First-principles data

diamond cubic Si [Fd-3m, no. 227], Te–F defect pair (Te$_\text{Si}$–F$_\text{i}$), charge 0, spin 1/2, about C3v symmetry, nucleus: Si with 4 Si at 2.35 to 2.36 Å, 5.79 Å from the atom with the most spin, mean of 6 alike by HSE06 hybrid DFT (remark: the cell is far too small for this state; sensitive to the k-mesh; the isotropic part lacks core polarization) => isotropic ²⁹Si hyperfine coupling a -18.5 MHz, axial ²⁹Si hyperfine coupling b (A∥ = a + 2b) -0.33 MHz
4H-SiC [P63mc], vanadium (V, which isn't a vacancy) on Si's site next to interstitial F, 4H polytype, charge -2, spin 1, on the hexagonal site of Si, about Cs symmetry, nucleus: Si with 1 F at 1.86 Å and 4 C at 1.88 to 1.95 Å, 3.08 Å from the atom with the most spin, mean of 2 alike by HSE06 hybrid DFT (remark: the isotropic part lacks core polarization) => isotropic ²⁹Si hyperfine coupling a -15.9 MHz, axial ²⁹Si hyperfine coupling b (A∥ = a + 2b) -1.13 MHz